## Ba2FeTaO6 in Fm-3m, neutral missing tantalum atom, 40-atom supercell
MS-B86bl results
remark: not the ground state
net magnetic moment of the simulation cell (spin only): 15 Bohr magnetons
largest local spin magnetic moment μ_spin: 3.781 Bohr magnetons

## HfTiGa4Al6 in I-42m
rev-vdW-DF2 results
near-Fermi-level density of states (DOS, window half-width ≈ 0.4 eV): 0.415 states/eV per atom

## Ca3Zn(100) surface in Pnma, slab thickness = 11.8 Å
PET-MAD-S 1.6 (machine-learned potential) results
surface formation energy: 0.66 J m-2

## CoGe(001) surface in Pnma, slab thickness = 9.1 Å
HISS results
WF: 4.63 eV